First-principles data

Ba2MgSeO6 (space group Fm-3m) by HSE06 -> lowest ω_opt(Γ) (< 0 if imaginary) 136.9 cm^-1
KGeP (space group #186) by PET-OMAD-S (machine-learned potential) -> lowest ω_opt(Γ) (< 0 if imaginary) 55.86 cm^-1
PtNi₅ (space group #187), (0001) in-plane biaxial strain of +1.5%, no out-of-plane cell relaxation by PBEsol -> lowest ω_opt(Γ) (< 0 if imaginary) 53.34 cm^-1
Cu₂GaAlO₄ (space group #58) by r2SCAN -> lowest ω_opt(Γ) (< 0 if imaginary) 62.78 cm^-1
CuPbF₆ (space group #148) by PBEsol -> lowest ω_opt(Γ) (< 0 if imaginary) 88.14 cm^-1
Ba₂Cu₂Cd₂S₅ (space group #12) by PBEsol -> lowest ω_opt(Γ) (< 0 if imaginary) 35.52 cm^-1
Zr2PtPdSi2 (space group P-6m2) by PBEsol -> lowest ω_opt(Γ) (< 0 if imaginary) -198.9 cm^-1
Ga3AlP2Bi2 (space group P3m1) by PET-MAD-S 1.6 (machine-learned potential) -> lowest ω_opt(Γ) (< 0 if imaginary) 32.18 cm^-1
Ag₂GeMoN₄ (space group #82), cell parameters taken from Na₂GeMoN₄ by r2SCAN -> lowest ω_opt(Γ) (< 0 if imaginary) 51.52 cm^-1
Cd₂Mg₃S₂Te₃ (space group #160) by r2SCAN -> lowest ω_opt(Γ) (< 0 if imaginary) 24.12 cm^-1
Ca3Cd2Cu2As4 (space group P-3m1) by PET-OMAD-S (machine-learned potential) -> lowest ω_opt(Γ) (< 0 if imaginary) 48.28 cm^-1
Ca₃Pb₆BiSb₂ (space group #12) by PET-OMat-S (machine-learned potential) -> lowest ω_opt(Γ) (< 0 if imaginary) 31.90 cm^-1
InGaPAs (space group #156), -0.8% isotropic strain within the (10-10) plane by r2SCAN -> lowest ω_opt(Γ) (< 0 if imaginary) 34.56 cm^-1
Ca₂InCuP₂ (space group #187), cell parameters taken from Ca₂AuCuP₂ by r2SCAN -> lowest ω_opt(Γ) (< 0 if imaginary) -158.2 cm^-1
AlBN2 (space group Pm), +2% uniaxial strain along [100] by rVV10 -> lowest ω_opt(Γ) (< 0 if imaginary) 277.2 cm^-1
ω-Nb, -1.5% [1-100] uniaxial strain by r2SCAN -> lowest ω_opt(Γ) (< 0 if imaginary) -165.3 cm^-1
Cs₂PdO₂ (space group #36) by PBEsol -> lowest ω_opt(Γ) (< 0 if imaginary) 17.79 cm^-1
Sr4As2ClBr (space group P2/m), +2% biaxial strain in the (100) plane by r2SCAN -> lowest ω_opt(Γ) (< 0 if imaginary) 46.10 cm^-1, ⟨ε∞⟩ 5.022, zero-frequency electronic refractive index (directional average) 2.241
Ba₄CuPdO₆ (space group #12) by r2SCAN -> lowest ω_opt(Γ) (< 0 if imaginary) 88.09 cm^-1
ThOsH₆ (space group #166), +1% isotropic strain within the (10-10) plane by r2SCAN -> lowest ω_opt(Γ) (< 0 if imaginary) 58.11 cm^-1, ⟨ε∞⟩ 8.148, zero-frequency electronic refractive index (directional average) 2.854
Cd₂Ge₂AsP₂Sb (space group #5) by PBEsol -> lowest ω_opt(Γ) (< 0 if imaginary) 44.72 cm^-1
Sr₃Sc₂O₆ (space group #139), (001) in-plane biaxial strain of +2.4%, no out-of-plane cell relaxation by r2SCAN -> lowest ω_opt(Γ) (< 0 if imaginary) 50.20 cm^-1, ⟨ε∞⟩ 3.699, zero-frequency electronic refractive index (directional average) 1.923, Δn (ne − no) -0.008
CuO (space group #131), uniaxially strained by -2.4% along [100], zero transverse strain by r2SCAN -> lowest ω_opt(Γ) (< 0 if imaginary) 173.2 cm^-1
Y2C electride (space group R-3m), +4.5% shear strain between [11-20] and [1-100] by HISS -> lowest ω_opt(Γ) (< 0 if imaginary) 128.4 cm^-1
TiZrMo2Si2 (space group I4mm), on the lattice of TiZrTa2Si2 by r2SCAN -> lowest ω_opt(Γ) (< 0 if imaginary) 133.1 cm^-1
Mg₂AuZn₃ (space group #166) by PBEsol -> lowest ω_opt(Γ) (< 0 if imaginary) 50.06 cm^-1, ab-plane electron-phonon resistivity at 300 K 9.780 micro-ohm cm, phonon-limited resistivity along the c axis at 300 K 9.072 micro-ohm cm, electron-phonon coupling parameter 0.350, mean free path of electrons at 300 K 14.59 nm
CuAlTe₂ (space group #6), 2 GPa by rev-vdW-DF2+U (remark: doubtful) -> lowest ω_opt(Γ) (< 0 if imaginary) 39.00 cm^-1
Ti₃Mo₃Ge₂Si (space group #189) by PBEsol -> lowest ω_opt(Γ) (< 0 if imaginary) 128.7 cm^-1, ab-plane electron-phonon resistivity at 300 K 178.4 micro-ohm cm, phonon-limited resistivity along the c axis at 300 K 57.20 micro-ohm cm, electron-phonon coupling parameter 1.036, mean free path of electrons at 300 K 1.510 nm
La₂P (space group #141) by GAM -> lowest ω_opt(Γ) (< 0 if imaginary) 66.47 cm^-1
CdHg₄Zn₃Te₈ (space group #156) by r2SCAN -> lowest ω_opt(Γ) (< 0 if imaginary) 13.39 cm^-1, isotropic average of the lattice thermal conductivity tensor at 300 K 0.911 W m⁻¹ K⁻¹, lattice thermal conductivity perpendicular to the c axis at 300 K 1.059 W m⁻¹ K⁻¹, lattice thermal conductivity in the c direction at 300 K 0.616 W m⁻¹ K⁻¹, average κL at 300 K (isotopically pure) 0.924 W m⁻¹ K⁻¹
VMo₃ (space group #71) by PBEsol -> lowest ω_opt(Γ) (< 0 if imaginary) 188.2 cm^-1, electron-phonon coupling parameter 0.258, mean free path of electrons at 300 K 17.35 nm
InSbS (space group P21/m) by PBEsol -> lowest ω_opt(Γ) (< 0 if imaginary) 40.80 cm^-1, isotropic average of the lattice thermal conductivity tensor at 300 K 3.192 W m⁻¹ K⁻¹, average κL at 300 K (isotopically pure) 3.207 W m⁻¹ K⁻¹